{"formula": "amorphous In-Zn oxide (In:Zn = 1:5)", "case": "Zn atom (bonded to 5 O; to 4 O without the defect; 2.36 Å from the defect) at interstitial H (charge -1; as a hydroxyl; nearest metals Zn at 2.4 Å, Zn at 2.4 Å, Zn at 2.6 Å, Zn at 2.8 Å and In at 2.9 Å)", "xc": "DFT-r2SCAN", "remark": "such values missed their lab check; a learned potential made the glass; it may ionize in a larger cell; metals trap two of the electrons, and in HSE06 such forms are almost never as stable as charge +1", "C_Q(⁶⁷Zn) [MHz]": -9.0, "electric field gradient asymmetry parameter": 0.76}